Simulation summary

Crystal & Case & Functional & Remark & Quadrupole coupling C_Q of ¹¹⁵In [MHz] & Field-gradient asymmetry η \\
\hline
am-InGaZnO4 & In atom (with a share of the trapped electrons; neighbours O at 2.17, 2.19, 2.26, 2.30 and 2.31 Å; nearest metal In at 2.97 Å; 3.21 Å from the defect) at interstitial H (charge -1; as a hydroxyl; nearest metals Ga at 2.5 Å, Ga at 2.5 Å, Ga at 2.8 Å, Ga at 2.9 Å and In at 3.0 Å) & LAK on r2SCAN geometries & such values missed their lab check, which had only other elements; a learned potential made the glass; metals trap two of the electrons, and in HSE06 such forms are almost never as stable as charge +1; includes a lasting rearrangement of the glass & 126 & 0.24 \\